When orthorhombic C2H10N2O5 [P2_12_12, orthorhombic] (under 8 GPa) is calculated with HSE06+D3(BJ), the wavenumber of the lowest-lying optical phonon at the Brillouin zone centre (negative if imaginary) is 73.69 cm-1.
We ran PET-OMat-S (machine-learned potential) on CoFe5 [Amm2] and found that its E_f is 0.06 eV/atom.
We ran r2SCAN on tetragonal Pd2CuSn [P4/mmm, tetragonal] and found that its Debye temperature from elastic constants is 292.0 K.
We ran PBEsol on tetragonal Mn2CoPt [P4/mmm, tetragonal] (remark: doubtful) and found that its average Fermi velocity is 3.689 10⁵ m/s.
When tetragonal Fe4CoPd2Ni [I4/mmm, tetragonal] is calculated with PBEsol, the magnetization M is 1.73 Bohr magnetons per atom.
We ran OFR2 on Ba2Y2Sn2O [I4/mmm] and found that its volume per atom is 29.5 Å3/atom.
When tetragonal CrPtPd6 [P4/mmm, tetragonal] is calculated with LDA, the density of electronic states g(E) within roughly 0.2 eV on either side of the Fermi level is 1.481 states/eV per atom, the spin polarization ratio near the Fermi energy is 39.03 % and the maximum local spin moment is 2.592 Bohr magnetons.
We ran vdW-DF2 on trigonal Pt2Pb3 [P-3m1, trigonal] (remark: without LO-TO splitting) and found that its ω_max(Γ) is 101 cm-1.
We ran r2SCAN on L12 Mn3Ge [Pm-3m, cubic] and found that its E_f is -0.07 eV/atom.
When Nb3Al2 [P4/mbm] (at 20 GPa) is calculated with r2SCAN-L, the volume per atom is 15.5 Å3/atom.
We ran PBEsol+DMFT on Y2Co5P2 [P4/mmm] and found that its largest local d moment surviving at long times in the paramagnet is 0.502 Bohr magnetons, its highest instantaneous on-site magnetic moment of the d electrons is 1.479 Bohr magnetons and its m*/m_band is 1.629.
We ran SevenNet-l3i5 (machine-learned potential) on tetragonal Cu4Fe3Ni [P-4m2, tetragonal] and found that its polycrystalline shear modulus in the Voigt-Reuss-Hill approximation is 48.59 GPa, its polycrystalline Young's modulus (Hill) is 131.5 GPa, its second-order elastic constant C11 is 180.7 GPa, its second-order elastic constant C12 is 113.4 GPa, its second-order elastic constant C13 is 147.1 GPa and its second-order elastic constant C33 is 184.2 GPa.
When orthorhombic VWB4 [Pmma, orthorhombic] is calculated with r2SCAN, the a is 3.027 Å, the unit cell dimension b is 3.130 Å, the c-axis lattice parameter is 10.49 Å, the mass density is 9.290 g/cc and the mean NN distance is 1.930 Å.
We ran r2SCAN+D3(BJ) on triclinic C18H14O2Se2 [P-1, triclinic] ((010) in-plane biaxial strain of +1.5%, no out-of-plane cell relaxation) and found that its calculated minimum direct energy gap is 1.141 eV.
We ran SevenNet-0 (machine-learned potential) on a two-dimensional crystal of Sn2SeTe (ε_biax = +2% in plane) and found that its elastic strain energy is 4.614 meV per atom and its mean in-plane 2D stress (positive = tensile) is 0.692 N/m.
When C2N4O4S3 [C2/c] (at 4.5 GPa) is calculated with HSE06+D3(BJ) (remark: without LO-TO splitting), the ω_max(Γ) is 1650 cm-1.